Calculated properties

crystal, symmetry, method, energy separation ΔE to the next valence band [eV]
C8H7O9Tb, P-1, r2SCAN+rVV10, 0.00
orthorhombic barium zirconium nitride BaZr₄N₆, Cmcm, DFT (r2SCAN), 0.00
C4H10ClF2N, P21/c, r2SCAN+rVV10, 0.00
trigonal potassium uranium tantalum sulfide KUTaS₆, P312, r2SCAN+rVV10, 0.37
monoclinic sodium lithium scandium sulfide NaLi₂Sc₃S₆, C2/m, DFT (r2SCAN), 0.00
monoclinic praseodymium copper selenide PrCuSe₂, P2₁/c, DFT (r2SCAN), 0.00
ZnH2C4O4, C2/c, DFT (r2SCAN), 0.00
Tl2Dy2ZrSe6, C2/m, r2SCAN+rVV10, 0.54
monoclinic NaPbB₅O₉, P2₁/c, DFT (r2SCAN), 0.00
monoclinic Ba₂Ga(OH)₇, C2/c, DFT (r2SCAN), 0.00
monoclinic Tl₂SbCl₅, C2, r2SCAN+rVV10, 0.52
triclinic C₁₆H₁₃BrN₂O₂, P-1, r2SCAN+rVV10, 0.02
Tl3As2F9, P-3m1, DFT (r2SCAN), 2.24
NaMgIrH6, P-43m, DFT (r2SCAN), 0.00
Tm2OS2, P21/c, DFT (r2SCAN), 0.09
tetragonal lanthanum copper chloride LaCuCl₄, I4₁/amd, r2SCAN+rVV10, 0.00
Li3TlRh2O6, C2/m, DFT (r2SCAN), 0.05
C9H12OS5, P-1, r2SCAN+rVV10, 0.04
Sr2CaUN4, P2/m, DFT (r2SCAN), 0.30
K8H3Cl4F, R-3m, r2SCAN+rVV10, 0.00
trigonal KPbSbBr₆, P-31c, r2SCAN+rVV10, 0.00
Hg2P2O7·2H2O, P-1, DFT (r2SCAN), 0.06
orthorhombic FrSr(BH₄)₃, P2₁2₁2, DFT (r2SCAN), 0.00
monoclinic C₁₃H₈Cl₂O, C2/c, r2SCAN+rVV10, 0.00
tetragonal Ba₂AtBrF₂, P4mm, r2SCAN+rVV10, 0.00
rhombohedral sodium dysprosium indium chloride NaDyIn₂Cl₆, R3, r2SCAN+rVV10, 0.02
monoclinic Tl₅I₂Cl₃, C2/m, r2SCAN+rVV10, 0.39
monoclinic Cu₂SiTe₃, Cc, r2SCAN+rVV10, 0.06
monoclinic cesium beryllium chloride CsBeCl₃, C2/m, r2SCAN+rVV10, 0.00
KAlSb4, Pnma, r2SCAN+rVV10, 0.00
cubic Ra₂InSbO₆, Fm-3m, DFT (r2SCAN), 0.00
monoclinic Ba₆OSe₃S₂, C2/m, r2SCAN+rVV10, 0.00